When BaIn2O4 [Fd-3m] is calculated with r2SCAN, the magnetic moment is 0.0 Bohr magnetons per atom. When K2CaSiTe4 [I-42m] is calculated with r²SCAN+rVV10, the magnetic moment is 0.0 Bohr magnetons per atom. When DyNiSb [F-43m] is calculated with r2SCAN (remark: 4f moments left out), the magnetic moment is 0.0 Bohr magnetons per atom. When Ta7Bi [Pm-3] is calculated with r2SCAN, the magnetic moment is 0.0 Bohr magnetons per atom.